First-principles data

* trigonal KIrS₂ (space group P3̄m1, no. 164): r²SCAN elastic stiffness constant C33 116.0 GPa, elastic stiffness constant C44 33.79 GPa, Hill-averaged Poisson ratio 0.265, vL (polycrystal) 4.764 km s⁻¹, transverse wave speed cT in a polycrystalline solid 2.692 km s⁻¹, θD from elastic constants 326.6 K
* tetragonal ZrNiAgSi₂ (space group I4̄m2, no. 119): r²SCAN elastic stiffness constant C33 259.8 GPa, elastic stiffness constant C44 74.23 GPa, Hill-averaged Poisson ratio 0.304, vL (polycrystal) 6.042 km s⁻¹, transverse wave speed cT in a polycrystalline solid 3.206 km s⁻¹, θD from elastic constants 430.6 K
* tetragonal K₂MgH₄ (space group I4/mmm, no. 139): GGA-PBEsol elastic stiffness constant C33 43.90 GPa, elastic stiffness constant C44 14.87 GPa, Hill-averaged Poisson ratio 0.198, vL (polycrystal) 5.450 km s⁻¹, transverse wave speed cT in a polycrystalline solid 3.345 km s⁻¹, θD from elastic constants 443.1 K
* hexagonal Lu₃Zn₄Si₂ (space group P6̄2m, no. 189): GGA-PBEsol elastic stiffness constant C33 176.4 GPa, elastic stiffness constant C44 94.41 GPa, Hill-averaged Poisson ratio 0.208, vL (polycrystal) 4.624 km s⁻¹, transverse wave speed cT in a polycrystalline solid 2.807 km s⁻¹, θD from elastic constants 357.4 K
* LaNiGa5 (space group P4/mmm): GGA-PBEsol elastic stiffness constant C33 165.0 GPa, elastic stiffness constant C44 41.09 GPa, Hill-averaged Poisson ratio 0.251, vL (polycrystal) 4.627 km s⁻¹, transverse wave speed cT in a polycrystalline solid 2.670 km s⁻¹, θD from elastic constants 335.2 K
* CuAl3P2S2 (space group P-4m2): HSE elastic stiffness constant C33 116.6 GPa, elastic stiffness constant C44 53.27 GPa, Hill-averaged Poisson ratio 0.287, vL (polycrystal) 7.020 km s⁻¹, transverse wave speed cT in a polycrystalline solid 3.834 km s⁻¹, θD from elastic constants 472.2 K
* Li2MgGeTe4 (space group I-4): WC elastic stiffness constant C33 32.93 GPa, elastic stiffness constant C44 11.37 GPa, Hill-averaged Poisson ratio 0.358, vL (polycrystal) 3.046 km s⁻¹, transverse wave speed cT in a polycrystalline solid 1.433 km s⁻¹, θD from elastic constants 152.2 K
* hexagonal Zr₃Ti₃Sn₂Ge (space group P6̄2m, no. 189): GGA-PBEsol elastic stiffness constant C33 160.3 GPa, elastic stiffness constant C44 88.71 GPa, Hill-averaged Poisson ratio 0.272, vL (polycrystal) 5.592 km s⁻¹, transverse wave speed cT in a polycrystalline solid 3.130 km s⁻¹, θD from elastic constants 386.0 K
* Pt5PbGe (space group P4/mmm): HSE elastic stiffness constant C33 274.8 GPa, elastic stiffness constant C44 65.44 GPa, Hill-averaged Poisson ratio 0.348, vL (polycrystal) 4.026 km s⁻¹, transverse wave speed cT in a polycrystalline solid 1.942 km s⁻¹, θD from elastic constants 254.2 K
* tetragonal Sr₇Bi₃O₂ (space group I4/mmm, no. 139): GGA-PBEsol elastic stiffness constant C33 34.55 GPa, elastic stiffness constant C44 22.30 GPa, Hill-averaged Poisson ratio 0.275, vL (polycrystal) 3.225 km s⁻¹, transverse wave speed cT in a polycrystalline solid 1.798 km s⁻¹, θD from elastic constants 193.0 K
* tetragonal YSc₂As₃ (space group I4/mmm, no. 139): GGA-PBEsol elastic stiffness constant C33 209.4 GPa, elastic stiffness constant C44 40.08 GPa, Hill-averaged Poisson ratio 0.240, vL (polycrystal) 5.546 km s⁻¹, transverse wave speed cT in a polycrystalline solid 3.244 km s⁻¹, θD from elastic constants 386.6 K
* rhombohedral CdHg₂Zn₂S₅ (space group R3m, no. 160): GGA-PBEsol elastic stiffness constant C33 122.0 GPa, elastic stiffness constant C44 18.08 GPa, Hill-averaged Poisson ratio 0.356, vL (polycrystal) 3.966 km s⁻¹, transverse wave speed cT in a polycrystalline solid 1.875 km s⁻¹, θD from elastic constants 222.0 K
* CaCu4In2Sn (space group R-3m): GGA-PBEsol elastic stiffness constant C33 61.36 GPa, elastic stiffness constant C44 4.76 GPa, Hill-averaged Poisson ratio 0.406, vL (polycrystal) 3.240 km s⁻¹, transverse wave speed cT in a polycrystalline solid 1.290 km s⁻¹, θD from elastic constants 163.3 K
* tetragonal Ra₂Sr₂SiGe (space group P4̄m2, no. 115): r²SCAN elastic stiffness constant C33 53.50 GPa, elastic stiffness constant C44 6.79 GPa, Hill-averaged Poisson ratio 0.297, vL (polycrystal) 2.869 km s⁻¹, transverse wave speed cT in a polycrystalline solid 1.541 km s⁻¹, θD from elastic constants 146.8 K
* tetragonal Gd₃TiO (space group P4̄m2, no. 115), in the Gd₃ZrO lattice: GGA-PBEsol (remark: doubtful) elastic stiffness constant C33 110.8 GPa, elastic stiffness constant C44 47.47 GPa, largest local spin magnetic moment μ_spin 6.944 μ_B, Hill-averaged Poisson ratio 0.255, vL (polycrystal) 3.833 km s⁻¹, transverse wave speed cT in a polycrystalline solid 2.198 km s⁻¹
* Nb4InSnC2 (space group P-6m2): r²SCAN elastic stiffness constant C33 264.7 GPa, elastic stiffness constant C44 107.1 GPa, Hill-averaged Poisson ratio 0.270, vL (polycrystal) 5.884 km s⁻¹, transverse wave speed cT in a polycrystalline solid 3.302 km s⁻¹, θD from elastic constants 435.4 K